MS-B86bl gives a (001)-oriented monoclinic BaAgInP2 surface in C2/m, #12 (9.1 Å film) an ionization potential of 2.75 eV.

HSE predicts that a (11-20)-oriented trigonal ScTlGeCl6 surface in P312, #149 (6.7 Å film) has an ionization potential of 7.67 eV.